First-principles data

Task: estimate the r²SCAN result for tetragonal V8Au (I4/mmm, No. 139).
Answer: bulk modulus 198 GPa

Task: estimate the r²SCAN result for rhombohedral LaCu3 (R-3m, No. 166).
Answer: bulk modulus 83 GPa